Computed values

[HSE06 ΔSCF on r²SCAN+rVV10 geometries] chlorinated alpha-Al2O3 (0001) with 5.1 terminal Cl per nm² plus 5.1 bridging OH per nm², C atom (in C4H12NSi; bonded to 2 H, N and C; one of 2 alike) of the adsorbed product of the step O-H* + SiH2(NEt2)2 → O-SiH2(NEt2)* + HNEt2, surface coverage 0.73 nm⁻² (remark: its lab check passed, but had no case like this; the product may have lower forms): E_B(C 1s) (adsorbate-free surface E_vac = 0, calibrated to one experimental line) = 291.82 eV
[HSE06 ΔSCF on r²SCAN+rVV10 geometries] β-Si3N4(0001) surface with 6.0 NH2 and 6.0 NH groups per nm², C atom (in C8H20N3W; bonded to 3 H and C; one of 6 alike) of the adsorbed product of the step N-W(NtBu)2(NMe2)* + NH3 → N-W(NtBu)2(NH2)* + HNMe2 (earlier: W(NtBu)2(NMe2)2 binds at N-H and loses NMe2 as HNMe2), surface coverage 0.67 nm⁻² (remark: its lab check passed, but had no case like this; the product may have lower forms): E_B(C 1s) (adsorbate-free surface E_vac = 0, calibrated to one experimental line) = 288.97 eV
[HSE06 ΔSCF on r²SCAN+rVV10 geometries] monoclinic HfO2 (-111) surface after fluorination (18.3 × 10¹⁴ F atoms/cm²), C atom (bonded to 3 H and C; C-C 1.52 Å) of intact adsorbed Hf(NEtMe)4, surface coverage 0.76 nm⁻² (remark: its lab check passed, but had no case like this; the surface is metastable, as it has a lower form; a bond of the surface opens): E_B(C 1s) (adsorbate-free surface E_vac = 0, calibrated to one experimental line) = 291.84 eV
[PBEsol ΔSCF on r²SCAN+rVV10 geometries] amorphous InGaZnO4 bearing 6.9 OH groups per square nanometer, C atom (in C2H5Ga; bonded to 2 H, C and Ga) of the adsorbed product of the step O-H* + O-GaEt2* → (O)2GaEt* + C2H6 (earlier: GaEt3 binds at O-H and loses Et as C2H6), surface coverage 0.86 nm⁻² (remark: its lab check passed, but had no case like this; one small patch, and a learned potential made the glass; the surface is metastable, as it has a lower form; the product may have lower forms): E_B(C 1s) (adsorbate-free surface E_vac = 0, calibrated to one experimental line) = 288.84 eV